{"formula": "orthorhombic SmPdH3", "sg": "Cmcm", "xc": "HSE06+D3", "calculated density [g/cm³]": 8.33, "energy relative to competing phases [meV atom⁻¹]": 47}
{"formula": "orthorhombic La2CuAg", "sg": "Amm2", "xc": "DFT-r2SCAN", "calculated density [g/cm³]": 6.90, "energy relative to competing phases [meV atom⁻¹]": 33, "cohesive energy E_c [eV per atom]": 3.84, "DOS at the Fermi level [per eV per atom]": 0.84}